Calculated properties

Task: estimate the hybrid DFT (HSE06) result for $\mathrm{Mg_{Si}}$-$\mathrm{Li_{i}}$ in alpha-quartz SiO$_2$ (charge 0, spin 1/2, about C1 symmetry, nucleus: Li with 4 O at 1.87 to 2.07 Å and 1 Mg at 2.60 Å, part of the defect, 4.0 Å from the atom with the most spin).
Answer: ⁷Li isotropic hyperfine coupling constant -0.18 MHz, anisotropic ⁷Li hyperfine constant b (A∥ = a + 2b) 0.41 MHz, C$_Q$(⁷Li) -0.18 MHz and ∫(ρ↑ − ρ↓) dV over the atom's Voronoi cell 0.000 electrons

Task: estimate the hybrid DFT (HSE06) result for Li on Ga's site next to Sc on Ga's site in wurtzite GaN in P63mc (charge 0, spin 1, about Cs symmetry, nucleus: Li with 4 N at 1.93 to 2.22 Å, part of the defect, 2.22 Å from the atom with the most spin).
Answer: ⁷Li isotropic hyperfine coupling constant -4.39 MHz, anisotropic ⁷Li hyperfine constant b (A∥ = a + 2b) -1.59 MHz, C$_Q$(⁷Li) 0.36 MHz, electric field gradient asymmetry parameter 0.50, ∫(ρ↑ − ρ↓) dV over the atom's Voronoi cell 0.062 electrons and PAW-sphere s spin population of the atom -0.001 electrons

Task: estimate the DD-PBE0 on HSE06 geometries result for Be on Ga's site next to Li on Ga's site in β-Ga2O3 in C2/m (charge 0, spin 1/2, on the Ga site with 4 O at a mean 1.84 Å and the Ga site with 4 O at a mean 1.84 Å, about C1 symmetry, nucleus: Li with 4 O at 1.85 to 2.10 Å, part of the defect, 1.93 Å from the atom with the most spin).
Answer: ⁷Li isotropic hyperfine coupling constant -2.89 MHz, anisotropic ⁷Li hyperfine constant b (A∥ = a + 2b) 2.45 MHz, C$_Q$(⁷Li) 0.27 MHz and ∫(ρ↑ − ρ↓) dV over the atom's Voronoi cell -0.003 electrons

Q: What does PBEsol on HSE06 geometries give for Ga on Mg's site next to Li on Mg's site in MgO in Fm-3m (charge +1, spin 1/2, about Cs symmetry, nucleus: Li with 6 O at 1.96 to 2.31 Å, part of the defect, 2.31 Å from the atom with the most spin) (remark: HSE06, which gave the structure, may spread the hole too far)?
A: The ⁷Li isotropic hyperfine coupling constant is -2.07 MHz, the anisotropic ⁷Li hyperfine constant b (A∥ = a + 2b) is 0.88 MHz, the C$_Q$(⁷Li) is -0.02 MHz and the ∫(ρ↑ − ρ↓) dV over the atom's Voronoi cell is 0.001 electrons.

Task: estimate the PBEsol on HSE06 geometries result for $\mathrm{Ag_{Zn}}$-$\mathrm{Li_{Zn}}$ in zincite (ZnO) (charge 0, spin 1, about Cs symmetry, nucleus: Li with 4 O at 1.94 to 2.05 Å, part of the defect, 3.36 Å from the atom with the most spin).
Answer: ⁷Li isotropic hyperfine coupling constant -0.47 MHz, anisotropic ⁷Li hyperfine constant b (A∥ = a + 2b) 0.72 MHz, C$_Q$(⁷Li) -0.08 MHz and ∫(ρ↑ − ρ↓) dV over the atom's Voronoi cell 0.001 electrons